Q: What does vdW-DF give for hexagonal Mg3Ni2PdGa3 (P-6) (uniaxial strain ∥ [11-20]: +2%)?
A: The density of electronic states g(E) within roughly 0.2 eV on either side of the Fermi level is 0.435 states/eV per atom.